compound; space group; case; functional; result
VCo2NiSi8; P4/mmm; at 4 GPa; DFT-PBEsol; N(E) within ~0.4 eV of E_F 0.454 states/eV per atom
Ge2Ni5PtSi4; Pm, no. 6; -1.5% (010) biaxial strain; DFT-PBEsol; "N(E) within ~0.4 eV of E_F 0.279 states/eV per atom; average in-plane stress (tensile positive) -3.474 GPa"
lithium cobalt indium antimonide LiCo6In3Sb3; P-6m2, no. 187; -; DFT-PBEsol; N(E) within ~0.4 eV of E_F 0.840 states/eV per atom
intermetallic TiVGa5; Pmc2_1, no. 26; under biaxial strain of +2% in the (010) plane, other dimensions fixed; DFT-PBE; "N(E) within ~0.4 eV of E_F 0.540 states/eV per atom; strain energy 9.728 meV atom⁻¹; average in-plane stress (tensile positive) 4.705 GPa"
aluminum tantalum niobium selenide Al2TaNbSe8; C2/m, no. 12; lattice fixed to that of V2TaNbSe8; DFT (LDA); N(E) within ~0.4 eV of E_F 0.291 states/eV per atom
intermetallic Ti2WMoAl12; I4/mmm, no. 139; pressure: 9 GPa; LAK; N(E) within ~0.4 eV of E_F 0.211 states/eV per atom
tantalum tungsten molybdenum carbide Ta2WMo3C6; Cm, no. 8; under uniaxial strain of +4.5% in the [001] direction, other dimensions fixed; DFT-PBE; "N(E) within ~0.4 eV of E_F 0.444 states/eV per atom; strain energy 25.30 meV atom⁻¹; uniaxial tensile stress (negative in compression) 16.12 GPa"
cobalt boride Co4B3; C2/c, no. 15; -; DFT-PBEsol; "N(E) within ~0.4 eV of E_F 0.950 states/eV per atom; spin polarisation in the vicinity of the Fermi level -23.62 %; highest spin magnetic moment among all atomic sites 0.315 Bohr magnetons"
ZrTi9Ge6; Amm2; -; DFT (r2SCAN); N(E) within ~0.4 eV of E_F 0.660 states/eV per atom
chromium carbide Cr6C5; C2/m, no. 12; -; LAK; N(E) within ~0.4 eV of E_F 0.938 states/eV per atom
Pt4S3Se3Te2; P3m1, no. 156; -; optB88-vdW; N(E) within ~0.4 eV of E_F 0.580 states/eV per atom
titanium tantalum niobium oxide TiTa2NbO8; Immm, no. 71; uniaxial strain ε = +2% along [100]; DFT (r2SCAN); "N(E) within ~0.4 eV of E_F 0.566 states/eV per atom; strain energy 2.818 meV atom⁻¹; uniaxial tensile stress (negative in compression) 3.674 GPa"